Computed values

* TaMo2S6 (Cmcm): r²SCAN formation energy per atom -1.04 eV/atom
* tetragonal BaMg$_{2}$Ag$_{4}$ (I4/mmm): r²SCAN formation energy per atom -0.21 eV/atom
* monoclinic SrCd$_{3}$O$_{4}$ (P2/c): HSE06 formation energy per atom -1.47 eV/atom
* tetragonal ZnGa$_{2}$GeP$_{4}$ (I$\bar{4}$2m): r2SCAN+rVV10 formation energy per atom -0.40 eV/atom
* hexagonal BaGaAlO$_{4}$ (P6$_{3}$): r²SCAN formation energy per atom -2.88 eV/atom
* triclinic K$_{3}$As$_{4}$OBr$_{2}$Cl$_{4}$F$_{7}$ (P1): HSEsol formation energy per atom -1.79 eV/atom
* TlSn2Br5 (I4/mcm): r²SCAN formation energy per atom -0.89 eV/atom
* BaLaNbVO6 (C2/m): r²SCAN formation energy per atom -3.20 eV/atom